Simulation summary

Calculations on Ta2Pd (No. 140) with EAM (force field) yield a K0 of 224 GPa.

Calculations on Ca2NiAuN (P4/mmm) with hybrid DFT (HSE06) yield a K0 of 79 GPa.

With SOGGA, we obtain for Hg3Al3S3IBr2 (No. 157) a K0 of 17 GPa.

With DFT-PBEsol, we obtain for Rh3Al5 (P4mm) a K0 of 128 GPa.